[r2SCAN ΔSCF on r2SCAN+rVV10 geometries] SiO2 (amorphous, dried, strained and exposed Si, free OH: 1.4/nm²), C atom (bonded to H and 2 C; C-C 1.37 to 1.44 Å) of intact adsorbed pyrrole, coverage 0.69 per nm² (remark: its lab check passed, but had no case like this; one small patch, and a learned potential made the glass; the surface is metastable, as it has a lower form; less sure, as electrons probably drifted into a level that the hole pulls down): C 1s core-electron binding energy (CEBE) from the adsorbate-free substrate's vacuum level on a scale anchored to one measured line = 291.58 eV